{"formula": "CHNH₂* dissociation into NH₂* and CH* on Ru(10-11)", "xc": "rev-vdW-DF2", "remark": "this method missed its lab check", "activation barrier relative to the adsorbed reactant [eV]": 0.90}
{"formula": "dissociation of adsorbed MoO(OH)Cl₂ into adsorbed MoO₂Cl₂ and H on Mo(321)", "xc": "rev-vdW-DF2", "remark": "this method missed its lab check", "activation barrier relative to the adsorbed reactant [eV]": 0.76}
{"formula": "dissociation step *Rh(CH₂CHCH₂)₃ → *Rh(CH₂CHCH₂)₂ + *CH₂CHCH₂ on O/Rh(111) with 5.1 O atoms per nm² already on the surface", "case": "simulation cell of 1.57 nm² in the surface plane", "xc": "optB88-vdW//rev-vdW-DF2", "remark": "the same calculation in rev-vdW-DF2 missed its lab check on clean surfaces' barriers; only an estimate, as no saddle converged", "activation barrier relative to the adsorbed reactant [eV]": 0.50}
{"formula": "surface dissociation step H₂O* + * → OH* + H* on Ni/Si-terminated NiSi(111)", "xc": "rev-vdW-DF2", "remark": "this method missed its lab check", "activation barrier relative to the adsorbed reactant [eV]": 0.28, "transition-state energy referenced to the vapor-phase reactant [eV]": -0.31}
{"formula": "the reaction cyclo[C(CH3)CH2CH2CH2CH]* → cyclo[C(CH3)CH2CH2CHCH]* + H* on Ir(111)", "xc": "r²SCAN+rVV10//rev-vdW-DF2", "remark": "the same calculation in rev-vdW-DF2 missed its lab check", "activation barrier relative to the adsorbed reactant [eV]": 0.41, "transition-state energy referenced to the vapor-phase reactant [eV]": -1.34}
{"formula": "SiF₂CH₃* → CH₃* + SiF₂* on TiSi₂(021) (C49, Si-term., a < c < b)", "xc": "rev-vdW-DF2", "remark": "this method missed its lab check", "activation barrier relative to the adsorbed reactant [eV]": 1.19}
{"formula": "surface step cyclo[CH(SiI₃)CHCHCHCH]* → cyclo[CH(SiI₂)CHCHCHCH]* + I* on the Ru/Si-terminated CsCl-type RuSi(110) surface", "xc": "optB88-vdW//rev-vdW-DF2", "remark": "the same calculation in rev-vdW-DF2 missed its lab check", "activation barrier relative to the adsorbed reactant [eV]": 0.18, "transition-state energy referenced to the vapor-phase reactant [eV]": -1.37}
{"formula": "reaction W((CH3)3CN)(N(CH3)2)2* → W(N(CH3)2)2* + (CH3)3CN* on Si-terminated tetragonal WSi2(112)", "xc": "RPBE//rev-vdW-DF2", "activation barrier relative to the adsorbed reactant [eV]": 1.35}